Simulation summary

CuSe2Cl (space group P21/c), sheet, 5 layers / r²SCAN+D3(BJ) / ionization energy 5.70 eV
HgGa2Se2 (space group C2/m), (010) surface, 3.7 Å film / DFT-HSE06 / ionization energy 5.33 eV
SrMgH4 (space group Cmc21), (010) surface, 13.3 Å film / sX-LDA / ionization energy 5.39 eV
InAl2B2As5 (space group R3m), (11-20) surface, 7.6 Å film / r²SCAN+D3(BJ) / ionization energy 5.31 eV
Cs2Cd2OSe2(010) surface (space group C2/m, monoclinic), film thickness 10.8 Å / DFT (LDA) / ionization energy 4.71 eV
MgZnSe2(100) surface (space group Pmn2_1, orthorhombic), film thickness 10.2 Å / HLE17 / ionization energy 7.37 eV
Mg2Zn3SSe4 (space group Imm2), (100) surface, 8.0 Å film / DFT-HSE06 / ionization energy 6.52 eV
Ag3Cd2BiO6 (space group C2/m), (010) surface, 5.1 Å film / DFT-r2SCAN / ionization energy 5.15 eV
CuV2F12 (space group P-1, triclinic), two-dimensional structure, layer number N = 1 / DFT (LDA) / ionization energy 8.22 eV
CsHgBrI2 (space group P21/m), (010) surface, 10.1 Å film / DFT-HSE06 / ionization energy 6.65 eV
Cu2GeS3(100) surface (space group Imm2, orthorhombic), film thickness 9.4 Å / N12 / ionization energy 5.11 eV
TiSi2C3 (space group P3m1), (11-20) surface, 7.8 Å film / DFT-r2SCAN / ionization energy 4.67 eV
BeCu2Br4 (space group I-42m), (100) surface, 11.2 Å film / r²SCAN+SOC / ionization energy 5.79 eV
Zr2Se3Te, two-dimensional structure / MS-B86bl / ionization energy 5.09 eV
scheelite-type ScVO4(001) surface, film thickness 5.3 Å / DFT-r2SCAN / ionization energy 8.18 eV
CdO (space group I4/mcm), (101) surface, 8.0 Å film / N12-SX / ionization energy 5.90 eV